Computed values

amorphous oxide with a metal composition of In:Ga:Zn = 1:2:1, In atom (neighbours O at 2.03, 2.05, 2.07 and 2.07 Å; nearest metal Zn at 3.27 Å; 2.26 Å from the defect) at an O vacancy (charge +2; the missing O was bonded to 2 In, 1 Ga and 1 Zn; nearest metals Ga at 2.1 Å, In at 2.3 Å, Zn at 2.6 Å, In at 3.1 Å and Zn at 3.3 Å) | r2SCAN (remark: such values missed their lab check, which had only other elements; a learned potential made the glass) | ¹¹⁵In quadrupolar coupling constant C_Q -183 MHz | EFG tensor asymmetry 0.26